β-Si3N4, defect pair of interstitial O and an O dopant on a N site (O(i)–O(N)), charge -3, on the N site with 3 Si at 1.73 to 1.74 Å, atom: O with 3 Si at 1.72 to 1.82 Å and 1 N at 2.18 Å, part of the defect
functional: r²SCAN
net Bader charge on O in the ground state: -1.67 e

InGaZnO4 (space group P2/m), defect pair of antisite Zn on the Ga sublattice and a Mg dopant on a Zn site (Zn(Ga)–Mg(Zn)), Ga and Zn ordered in rows, charge -1, atom: O with 1 Ga at 1.85 Å, 1 Mg at 1.94 Å and 2 Zn at 1.95 to 2.34 Å, 1.9 Å from the defect
functional: r²SCAN
net Bader charge on O in the ground state: -1.38 e
defect-induced change in the Bader charge on oxygen: -0.08 e

GaN (space group P63mc), N-site O at the (11-20) prism-plane stacking fault, displacement vector 1/2[1-101], charge state +1
functional: r²SCAN
net atomic charge of O from Bader analysis, site nearest the fault plane: -1.35 e
d_min(O–X) at the site nearest the fault plane, X = any neighboring atom: 1.952 Å
Bader charge on O in the bulk-like region far from the fault: -1.35 e
d_NN(O) far from the fault: 2.029 Å

OH-terminated amorphous Al2O3 (7.2 OH nm⁻²), surface O atom (bonded to H and Al, and to Ti of the adsorbate; 0.7 Å below the adsorbate-free surface's top heavy atom) beside intact adsorbed TiBr4, adsorbed at a surface density of 0.90 × 10¹⁴ per cm²
functional: r2SCAN on r2SCAN+rVV10 geometries
remark: one small patch, and a learned potential made the glass; the surface is metastable, as it has a lower form; partly dissociated, with a bond stretched by over 18%; a bond of the surface opens
net Bader charge of the oxygen atom in the ground state: -1.42 e
net Bader charge of the core-ionized oxygen atom, core-hole charge included: -0.90 e

Si2N2O (space group Cmc21), interstitial H (H(i)), q = +1
functional: r²SCAN
q_Bader(O) for one atom 3.6 Å from the defect center: -1.63 e
q_Bader(N) for one atom 3.7 Å from the defect center: -2.30 e

pristine hexagonal La2O3(0001), surface O atom (bonded to H and 3 La; 0.4 Å above the adsorbate-free surface's top heavy atom) beside reacted acetic acid (split into C2H3O2 (on La) and H (on O)), adsorbed at a surface density of 0.83 × 10¹⁴ per cm²
functional: r2SCAN on r2SCAN+rVV10 geometries
remark: other products may be lower
net Bader charge of the oxygen atom in the ground state: -1.38 e

α-quartz SiO2(0001) with 9.7 geminal silanols per nm², surface O atom (bonded to Si; accepting an H bond from N, accepting an H bond from O; 0.3 Å below the adsorbate-free surface's top heavy atom) beside reacted HfCp(NMe2)3 (turned into C11H25HfN3 (with H2 from the slab, on O)), coverage 0.70 per nm²
functional: r2SCAN on r2SCAN+rVV10 geometries
remark: other products may be lower
net Bader charge of the oxygen atom in the ground state: -1.52 e
net Bader charge of the core-ionized oxygen atom, core-hole charge included: -0.86 e

monoclinic HfO2, As dopant on an O site (As(O)), O site (3 × Hf, 2.04–2.14 Å), q = +1
functional: r²SCAN
q_Bader(O) for one atom 2.3 Å from the defect center: -1.25 e
q_Bader(Hf) for one atom 2.3 Å from the defect center: 2.48 e
q_Bader(Hf) for one atom 2.4 Å from the defect center: 2.49 e
q_Bader(Hf) for one atom 2.7 Å from the defect center: 2.60 e
Bader charge of one O atom 2.7 Å from the defect center (lower value of the 2 types at that distance): -1.36 e
Bader charge of one O atom 2.7 Å from the defect center (higher value of the 2 types at that distance): -1.29 e